## Co₃PtSi₄ (space group P4mm, no. 99)
PBE results
volume: 12.3 Å³ per atom